Calculated properties

formula & space group & case & theory & remark & result \\
\hline
tetragonal IrMnBa$_2$Si$_2$ & P$\bar{4}$m2 & - & r2SCAN & - & enthalpy of formation -0.60 eV/atom \\
tetragonal TiGe$_3$O$_8$ & P$\bar{4}$m2 & (001) face, against: Si & band alignment (HSE06, as a correction to r2SCAN+rVV10) & - & HSE06 electron injection barrier from Si -0.47 eV; hole barrier Φ$_h$ from Si at the HSE06 level 4.03 eV; min(CBO, VBO) vs. Si (HSE06) -0.47 eV \\
monoclinic lithium tellurate & P2 & - & r2SCAN & - & net magnetic moment μ 0.00 Bohr magnetons per atom \\
triclinic copper metavanadate & P$\bar{1}$ & - & r2SCAN+U & the magnetic order is undecided & net magnetic moment μ 0.00 Bohr magnetons per atom \\
Cl|Si1Ge1|H at −1.5% strain with 8×10¹² holes per cm² & - & - & VASP (PBE, rigid bands) & - & Stark shift of E$_g$ -57 meV; V$_{gate}$ -1.31 V; capacitance-equivalent thickness (CET) 1.60 nm \\
orthorhombic barium monosilicide & Cmcm & (010) face & r2SCAN+rVV10 & - & surface formation energy 0.40 J/m^2 \\
tetragonal Be$_4$AsTe$_2$I & I$\bar{4}$ & - & r2SCAN+rVV10 & - & volume 21.5 Å^3/atom \\
microporous AlPO$_4$ (IZA code ATO) at 320 K under a pressure of 2.5 bar & - & - & PBE-D3(BJ) & - & energy relative to quartz 8.06 kJ/mol per T \\
magnesium-doped GaP containing 50 mol% InP, with a dopant concentration of 10^18.9 cm⁻³, after growth in 10^−2 bar of hydrogen at 1000 °C and anion share 0.8 followed by annealing at 500 °C & - & - & VASP (PBEsol) & in holes, at the solubility limit & log10 doping limit (cm⁻³) 19.19 \\
trigonal barium metavanadate & P$\bar{3}$1m & - & HSE06 & - & calculated smallest direct gap 3.14 eV \\
AgPb3Se4 & I4/mcm & - & r2SCAN+rVV10 & - & net magnetic moment μ 0.00 Bohr magnetons per atom \\
Th3O4NF & P3m1 & - & HSE06 & - & net magnetic moment μ 0.00 Bohr magnetons per atom \\
TlBiO2(NO3)2 & P-1 & - & r2SCAN+rVV10 & - & enthalpy of formation -0.66 eV/atom \\
orthorhombic RhBa$_3$O & Pnma & - & r2SCAN+rVV10 & - & enthalpy of formation -1.24 eV/atom \\
tetragonal BiPd$_2$Dy$_4$Ca & I4/mcm & - & r2SCAN & - & enthalpy of formation -0.77 eV/atom \\
Si: the Si(001) surface with 6 F added, structure 00ea5f & - & - & our DFT code (PBEsol) & - & E − E$_{start}$ -0.33 eV \\
orthorhombic AgCa$_2$Si$_2$ & Cmcm & - & r2SCAN & - & volume 22.9 Å^3/atom \\
monoclinic ScSe$_3$ & P2$_1$/m & - & vdW-DF-cx & - & mass per unit volume 5.17 g/cm^3; energy relative to competing phases 103 meV atom⁻¹; density of states at the Fermi level 0.46 per eV per atom \\
alpha-CdSO4 & Pmn21 & - & r2SCAN & - & net magnetic moment μ 0.00 Bohr magnetons per atom \\
tetragonal Na$_3$ON$_3$ & I4/mcm & ion: Na, by: vacancy & the learned potential PET-MAD (on structures that it relaxed and DFT didn't) & - & activation energy for Na vacancy hopping (machine-learned force field) 0.43 eV; activation energy for sodium migration in all three dimensions by the vacancy mechanism, from a machine-learned interatomic potential 0.73 eV \\
BaY2Au3Ge3 & P-3m1 & (0001) surface & PBE & - & surface formation energy 0.57 J/m^2 \\
rhombohedral CaNaSb$_3$O$_9$ & R$\bar{3}$ & - & r2SCAN & - & net magnetic moment μ 0.00 Bohr magnetons per atom \\
Pd3PaSe4 & P42/mmc & - & r2SCAN+rVV10 & - & mass per unit volume 8.54 g/cm^3; energy relative to competing phases 41 meV atom⁻¹; atomisation energy per atom 4.66 eV/atom; density of states at the Fermi level 0.45 per eV per atom \\
cubic AgPdY$_2$ & Fm$\bar{3}$m & (111) face & r2SCAN & - & work function 3.03 eV \\